| Compound | Space group | Functional | Result |
|---|---|---|---|
| melilite-type Y2Be2SiO7 | - | DFT-r2SCAN | maximum e_33 over all directions 0.52 C/m2; max. longitudinal piezo coefficient d 2.9 pC/N; highest shear-mode piezoelectric charge coefficient 6.0 pC/N; magnitude of the hydrostatic piezoelectric strain constant 0.0 pC/N; highest longitudinal piezoelectric coefficient g 30.1 mV m/N; maximum thickness-mode electromechanical coupling coefficient k_t² 1.0 % |
| IrSbS | Pca21 | DFT-r2SCAN | maximum e_33 over all directions 0.18 C/m2; max. longitudinal piezo coefficient d 0.7 pC/N; highest shear-mode piezoelectric charge coefficient 1.8 pC/N; magnitude of the hydrostatic piezoelectric strain constant 0.4 pC/N; highest longitudinal piezoelectric coefficient g 4.2 mV m/N; maximum thickness-mode electromechanical coupling coefficient k_t² 0.1 % |
| ordered AlSb0.5P0.5 | P-4m2 | r2SCAN+rVV10 and r2SCAN | maximum e_33 over all directions 0.08 C/m2; max. longitudinal piezo coefficient d 0.7 pC/N; highest shear-mode piezoelectric charge coefficient 1.4 pC/N; magnitude of the hydrostatic piezoelectric strain constant 0.0 pC/N; highest longitudinal piezoelectric coefficient g 7.8 mV m/N; maximum thickness-mode electromechanical coupling coefficient k_t² 0.0 % |
| CdAlAsSe | R3m | r2SCAN+rVV10 and r2SCAN | maximum e_33 over all directions 0.23 C/m2; max. longitudinal piezo coefficient d 2.4 pC/N; highest shear-mode piezoelectric charge coefficient 3.4 pC/N; magnitude of the hydrostatic piezoelectric strain constant 0.6 pC/N; highest longitudinal piezoelectric coefficient g 25.6 mV m/N; maximum thickness-mode electromechanical coupling coefficient k_t² 0.4 % |
| calcium yttrium molybdenum oxide (CaY2MoO6) | P1 | r2SCAN+U and HSE06 | maximum e_33 over all directions 0.93 C/m2; max. longitudinal piezo coefficient d 6.1 pC/N; highest shear-mode piezoelectric charge coefficient 7.3 pC/N; magnitude of the hydrostatic piezoelectric strain constant 4.9 pC/N; highest longitudinal piezoelectric coefficient g 45.0 mV m/N; maximum thickness-mode electromechanical coupling coefficient k_t² 3.7 % |
| potassium thorium fluoride (K5ThF9) | Cmc21 | DFT-r2SCAN | maximum e_33 over all directions 0.17 C/m2; max. longitudinal piezo coefficient d 4.3 pC/N; highest shear-mode piezoelectric charge coefficient 7.7 pC/N; magnitude of the hydrostatic piezoelectric strain constant 3.1 pC/N; highest longitudinal piezoelectric coefficient g 56.8 mV m/N; maximum thickness-mode electromechanical coupling coefficient k_t² 0.7 % |
| NiAlCr4S8 | F-43m | r2SCAN and HSE06 | maximum e_33 over all directions 0.07 C/m2; max. longitudinal piezo coefficient d 0.6 pC/N; highest shear-mode piezoelectric charge coefficient 1.1 pC/N; magnitude of the hydrostatic piezoelectric strain constant 0.0 pC/N; highest longitudinal piezoelectric coefficient g 6.9 mV m/N; maximum thickness-mode electromechanical coupling coefficient k_t² 0.0 % |
| barium molybdenum oxide (Ba3Mo2O8) | C2 | r2SCAN+U and HSE06 | maximum e_33 over all directions 1.26 C/m2; max. longitudinal piezo coefficient d 29.2 pC/N; magnitude of the hydrostatic piezoelectric strain constant 15.7 pC/N; highest longitudinal piezoelectric coefficient g 137 mV m/N; maximum thickness-mode electromechanical coupling coefficient k_t² 9.9 %; largest effective transverse piezoelectric coefficient of a clamped film 1.02 C/m2 |
| barium yttrium scandium oxide (Ba2YScO5) | Cmc21 | DFT-r2SCAN | maximum e_33 over all directions 0.95 C/m2; max. longitudinal piezo coefficient d 26.9 pC/N; highest shear-mode piezoelectric charge coefficient 27.7 pC/N; magnitude of the hydrostatic piezoelectric strain constant 17.8 pC/N; highest longitudinal piezoelectric coefficient g 154 mV m/N; maximum thickness-mode electromechanical coupling coefficient k_t² 8.5 % |
| tantalum molybdenum oxide (Ta12MoO33) | C2 | DFT-r2SCAN | maximum e_33 over all directions 0.04 C/m2; max. longitudinal piezo coefficient d 0.3 pC/N; highest shear-mode piezoelectric charge coefficient 0.7 pC/N; magnitude of the hydrostatic piezoelectric strain constant 0.0 pC/N; highest longitudinal piezoelectric coefficient g 1.3 mV m/N; maximum thickness-mode electromechanical coupling coefficient k_t² 0.0 % |
| MgIn2Te4 | P-42m | r2SCAN+rVV10 and r2SCAN | maximum e_33 over all directions 0.19 C/m2; max. longitudinal piezo coefficient d 4.5 pC/N; highest shear-mode piezoelectric charge coefficient 8.2 pC/N; magnitude of the hydrostatic piezoelectric strain constant 0.0 pC/N; highest longitudinal piezoelectric coefficient g 47.0 mV m/N; maximum thickness-mode electromechanical coupling coefficient k_t² 0.7 % |
| Cd3O2S | Cc | DFT-r2SCAN | maximum e_33 over all directions 0.82 C/m2; max. longitudinal piezo coefficient d 16.5 pC/N; highest shear-mode piezoelectric charge coefficient 28.4 pC/N; magnitude of the hydrostatic piezoelectric strain constant 0.7 pC/N; highest longitudinal piezoelectric coefficient g 133 mV m/N; maximum thickness-mode electromechanical coupling coefficient k_t² 5.2 % |
| KBe2(BO3)F2 (potassium fluoroboratoberyllate) | R32 | DFT-r2SCAN | maximum e_33 over all directions 0.02 C/m2; max. longitudinal piezo coefficient d 0.2 pC/N; highest shear-mode piezoelectric charge coefficient 1.5 pC/N; magnitude of the hydrostatic piezoelectric strain constant 0.0 pC/N; highest longitudinal piezoelectric coefficient g 3.4 mV m/N; maximum thickness-mode electromechanical coupling coefficient k_t² 0.0 % |
| CrSO4·3H2O | Cc | r2SCAN+U and HSE06 | maximum e_33 over all directions 0.61 C/m2; max. longitudinal piezo coefficient d 9.9 pC/N; highest shear-mode piezoelectric charge coefficient 10.9 pC/N; magnitude of the hydrostatic piezoelectric strain constant 3.0 pC/N; highest longitudinal piezoelectric coefficient g 185 mV m/N; maximum thickness-mode electromechanical coupling coefficient k_t² 7.7 % |
| Sr2MgBi2 | Cmc21 | r2SCAN+rVV10 and r2SCAN | maximum e_33 over all directions 0.62 C/m2; max. longitudinal piezo coefficient d 36.3 pC/N; highest shear-mode piezoelectric charge coefficient 45.9 pC/N; magnitude of the hydrostatic piezoelectric strain constant 12.2 pC/N; highest longitudinal piezoelectric coefficient g 207 mV m/N; maximum thickness-mode electromechanical coupling coefficient k_t² 7.9 % |
| MgInAlF6 | P312 | DFT-r2SCAN | maximum e_33 over all directions 0.23 C/m2; max. longitudinal piezo coefficient d 5.2 pC/N; highest shear-mode piezoelectric charge coefficient 10.5 pC/N; magnitude of the hydrostatic piezoelectric strain constant 0.0 pC/N; highest longitudinal piezoelectric coefficient g 68.7 mV m/N; maximum thickness-mode electromechanical coupling coefficient k_t² 0.8 % |
| barium gallium selenide (Ba5Ga4Se10) | Fmm2 | r2SCAN+rVV10 and r2SCAN | maximum e_33 over all directions 0.59 C/m2; max. longitudinal piezo coefficient d 13.2 pC/N; highest shear-mode piezoelectric charge coefficient 13.0 pC/N; magnitude of the hydrostatic piezoelectric strain constant 9.0 pC/N; highest longitudinal piezoelectric coefficient g 105 mV m/N; maximum thickness-mode electromechanical coupling coefficient k_t² 5.4 % |
| AgCd2GaSe2S2 | Cm | r2SCAN+rVV10 and r2SCAN | maximum e_33 over all directions 0.33 C/m2; max. longitudinal piezo coefficient d 11.0 pC/N; highest shear-mode piezoelectric charge coefficient 20.7 pC/N; magnitude of the hydrostatic piezoelectric strain constant 3.0 pC/N; highest longitudinal piezoelectric coefficient g 109 mV m/N; maximum thickness-mode electromechanical coupling coefficient k_t² 1.6 % |
| Ag2MnGeSe4 | Pmn21 | r2SCAN+rVV10 and PBEsol+U | maximum e_33 over all directions 0.28 C/m2; max. longitudinal piezo coefficient d 6.8 pC/N; highest shear-mode piezoelectric charge coefficient 12.7 pC/N; magnitude of the hydrostatic piezoelectric strain constant 0.3 pC/N; highest longitudinal piezoelectric coefficient g 64.5 mV m/N; maximum thickness-mode electromechanical coupling coefficient k_t² 0.9 % |
| tin vanadium sulfide (SnV4S8) | F-43m | r2SCAN+U and PBEsol+U | maximum e_33 over all directions 0.11 C/m2; max. longitudinal piezo coefficient d 1.4 pC/N; highest shear-mode piezoelectric charge coefficient 3.4 pC/N; magnitude of the hydrostatic piezoelectric strain constant 0.3 pC/N; highest longitudinal piezoelectric coefficient g 12.4 mV m/N; maximum thickness-mode electromechanical coupling coefficient k_t² 0.1 % |
| Zr2ON2 | P1 | DFT-r2SCAN | maximum e_33 over all directions 0.21 C/m2; max. longitudinal piezo coefficient d 0.8 pC/N; highest shear-mode piezoelectric charge coefficient 1.3 pC/N; magnitude of the hydrostatic piezoelectric strain constant 0.3 pC/N; highest longitudinal piezoelectric coefficient g 3.3 mV m/N; maximum thickness-mode electromechanical coupling coefficient k_t² 0.0 % |
| Ag2CdSiS4 | Pmn21 | DFT-r2SCAN | maximum e_33 over all directions 0.47 C/m2; max. longitudinal piezo coefficient d 9.4 pC/N; highest shear-mode piezoelectric charge coefficient 17.4 pC/N; magnitude of the hydrostatic piezoelectric strain constant 0.6 pC/N; highest longitudinal piezoelectric coefficient g 109 mV m/N; maximum thickness-mode electromechanical coupling coefficient k_t² 2.6 % |
| Gd3MnGaS7 | P63 | r2SCAN and HSE06 | maximum e_33 over all directions 1.26 C/m2; max. longitudinal piezo coefficient d 19.0 pC/N; highest shear-mode piezoelectric charge coefficient 19.3 pC/N; magnitude of the hydrostatic piezoelectric strain constant 7.7 pC/N; highest longitudinal piezoelectric coefficient g 107 mV m/N; maximum thickness-mode electromechanical coupling coefficient k_t² 10.0 % |
| HoNiBi | F-43m | DFT-r2SCAN | maximum e_33 over all directions 0.23 C/m2; max. longitudinal piezo coefficient d 2.4 pC/N; highest shear-mode piezoelectric charge coefficient 4.2 pC/N; magnitude of the hydrostatic piezoelectric strain constant 0.0 pC/N; highest longitudinal piezoelectric coefficient g 11.9 mV m/N; maximum thickness-mode electromechanical coupling coefficient k_t² 0.2 % |
| Ba3B2N4 (barium nitridoborate) | P212121 | DFT-r2SCAN | maximum e_33 over all directions 0.21 C/m2; max. longitudinal piezo coefficient d 4.2 pC/N; highest shear-mode piezoelectric charge coefficient 9.4 pC/N; magnitude of the hydrostatic piezoelectric strain constant 0.0 pC/N; highest longitudinal piezoelectric coefficient g 29.3 mV m/N; maximum thickness-mode electromechanical coupling coefficient k_t² 0.3 % |
| SrZrO3 (strontium zirconium trioxide) | P4mm | DFT-r2SCAN | maximum e_33 over all directions 6.09 C/m2; magnitude of the hydrostatic piezoelectric strain constant 14.9 pC/N; highest longitudinal piezoelectric coefficient g 57.4 mV m/N; maximum thickness-mode electromechanical coupling coefficient k_t² 27.9 %; peak electromechanical coupling k² of the shear thickness mode 35.2 % |
| PON (phosphoryl nitride) | I212121 | DFT-r2SCAN | maximum e_33 over all directions 0.25 C/m2; max. longitudinal piezo coefficient d 2.2 pC/N; highest shear-mode piezoelectric charge coefficient 8.0 pC/N; magnitude of the hydrostatic piezoelectric strain constant 0.0 pC/N; highest longitudinal piezoelectric coefficient g 40.5 mV m/N; maximum thickness-mode electromechanical coupling coefficient k_t² 0.7 % |
| yttrium gallium sulfide (Y3GaS6) | Cmc21 | DFT-r2SCAN | maximum e_33 over all directions 0.11 C/m2; max. longitudinal piezo coefficient d 1.4 pC/N; highest shear-mode piezoelectric charge coefficient 2.9 pC/N; magnitude of the hydrostatic piezoelectric strain constant 1.1 pC/N; highest longitudinal piezoelectric coefficient g 12.6 mV m/N; maximum thickness-mode electromechanical coupling coefficient k_t² 0.1 % |
| Zn3GaB6PO12 | R3m | DFT-r2SCAN | maximum e_33 over all directions 0.20 C/m2; max. longitudinal piezo coefficient d 0.9 pC/N; highest shear-mode piezoelectric charge coefficient 1.5 pC/N; magnitude of the hydrostatic piezoelectric strain constant 0.4 pC/N; highest longitudinal piezoelectric coefficient g 12.2 mV m/N; maximum thickness-mode electromechanical coupling coefficient k_t² 0.2 % |
| Na3VOS3 | Cmc21 | DFT-r2SCAN | maximum e_33 over all directions 0.22 C/m2; max. longitudinal piezo coefficient d 6.3 pC/N; highest shear-mode piezoelectric charge coefficient 10.4 pC/N; magnitude of the hydrostatic piezoelectric strain constant 0.6 pC/N; highest longitudinal piezoelectric coefficient g 113 mV m/N; maximum thickness-mode electromechanical coupling coefficient k_t² 1.7 % |
| Cs2Mo3O9(TeO3) | P63 | DFT-r2SCAN | maximum e_33 over all directions 0.83 C/m2; max. longitudinal piezo coefficient d 23.4 pC/N; highest shear-mode piezoelectric charge coefficient 37.1 pC/N; magnitude of the hydrostatic piezoelectric strain constant 13.9 pC/N; highest longitudinal piezoelectric coefficient g 223 mV m/N; maximum thickness-mode electromechanical coupling coefficient k_t² 14.8 % |
| AgPN2 | I-42d | DFT-r2SCAN | maximum e_33 over all directions 0.25 C/m2; max. longitudinal piezo coefficient d 1.3 pC/N; highest shear-mode piezoelectric charge coefficient 2.5 pC/N; magnitude of the hydrostatic piezoelectric strain constant 0.0 pC/N; highest longitudinal piezoelectric coefficient g 12.7 mV m/N; maximum thickness-mode electromechanical coupling coefficient k_t² 0.2 % |